Task: estimate the DFT (LDA) result for cubic Mn4Al3Zn intermetallic in Im-3m (remark: doubtful: it includes the strain energy of another functional's geometry).
Answer: ΔE_mix vs. Pm-3m MnAl and Pm-3m MnZn 4.595 meV/atom